Computed values

Within r2SCAN, ZrNiAs [Pnma, no. 62] is found to have a calculated density of 8.13 g/cc, a decomposition energy (negative if stable) of 2 meV/atom, a cohesive energy of 5.36 eV/atom and a D(E_F) of 0.44 per eV per atom. Within r2SCAN, Nb2RhB2H [P4/mbm] is found to have a calculated density of 8.43 g/cc, a decomposition energy (negative if stable) of 83 meV/atom, a cohesive energy of 6.06 eV/atom and a D(E_F) of 0.50 per eV per atom. Na₂SiB₃ [R-3m, no. 166] was studied in r2SCAN, where its calculated density equals 2.00 g/cc, its decomposition energy (negative if stable) equals 41 meV/atom and its cohesive energy equals 4.32 eV/atom. Ba₂CdH₆ [Fm-3m, no. 225] was studied in r2SCAN, where its calculated density equals 4.78 g/cc, its decomposition energy (negative if stable) equals 44 meV/atom and its cohesive energy equals 2.51 eV/atom.